formula & symmetry & method & result \\
\hline
hcp palladium & - & r2SCAN & elastic constant (C11) 286 GPa; elastic constant (C12) 145 GPa; elastic constant (C13) 127 GPa; elastic constant (C33) 271 GPa; elastic constant (C44) 30.3 GPa \\
CaYCuSe3 & P21/m & r2SCAN & elastic constant (C46) 2.2 GPa \\
Y$_4$Te$_3$Se$_4$ & C2/m, no. 12 & r2SCAN+rVV10 & elastic constant (C11) 91.0 GPa; elastic constant (C12) 34.4 GPa; elastic constant (C13) 34.5 GPa; elastic constant (C22) 80.6 GPa; elastic constant (C23) 32.5 GPa; elastic constant (C33) 84.5 GPa \\
lithium cobalt arsenate (LiCoAsO4) & Pnma, orthorhombic & r2SCAN+U & elastic constant (C11) 147 GPa; elastic constant (C12) 64.8 GPa; elastic constant (C13) 55.3 GPa; elastic constant (C22) 171 GPa; elastic constant (C23) 43.5 GPa; elastic constant (C33) 197 GPa \\
Sr$_5$In$_4$Ga & P4/mmm, no. 123 & r2SCAN & elastic constant (C11) 45.0 GPa; elastic constant (C12) 23.8 GPa; elastic constant (C13) 25.2 GPa; elastic constant (C33) 43.9 GPa; elastic constant (C44) 32.2 GPa; elastic constant (C66) 31.8 GPa \\
(NO)(IF5)(NO3) & P-1 & r2SCAN+rVV10 & elastic constant (C24) 0.4 GPa; elastic constant (C25) 0.4 GPa; elastic constant (C26) -3.9 GPa; elastic constant (C34) 0.5 GPa; elastic constant (C35) -0.8 GPa; elastic constant (C36) 2.4 GPa \\
C$_{22}$H$_{32}$NiO$_4$P$_2$S$_4$ & P$\bar{1}$, no. 2 & r2SCAN+rVV10 & elastic constant (C11) 25.8 GPa; elastic constant (C12) 8.6 GPa; elastic constant (C13) 8.3 GPa; elastic constant (C22) 16.3 GPa; elastic constant (C23) 9.4 GPa; elastic constant (C33) 13.6 GPa \\
Na2Sn(C2O4)2 & C2/c & r2SCAN & elastic constant (C44) 22.9 GPa; elastic constant (C55) 19.4 GPa; elastic constant (C66) 16.5 GPa; elastic constant (C15) -3.8 GPa; elastic constant (C25) -8.6 GPa; elastic constant (C35) -3.8 GPa \\
ZrCoRuGa & F$\bar{4}$3m, no. 216 & r2SCAN & elastic constant (C11) 288 GPa; elastic constant (C12) 105 GPa; elastic constant (C44) 96.7 GPa \\
La$_2$FeGe$_2$ & C2/m, no. 12 & r2SCAN & elastic constant (C11) 99.0 GPa; elastic constant (C12) 47.1 GPa; elastic constant (C13) 34.3 GPa; elastic constant (C22) 132 GPa; elastic constant (C23) 38.5 GPa; elastic constant (C33) 126 GPa \\
Sc$_5$MgAg$_6$ & Immm, no. 71 & r2SCAN & elastic constant (C44) 47.0 GPa; elastic constant (C55) 18.8 GPa; elastic constant (C66) 47.7 GPa \\
Sc7Mg5 & Cm & r2SCAN & elastic constant (C46) 4.1 GPa \\